According to SevenNet-l3i5 (machine-learned potential), AgNi2SbTe4 (space group I-42m) has a lowest optical phonon at the zone centre (negative if imaginary) of 27.51 cm⁻¹.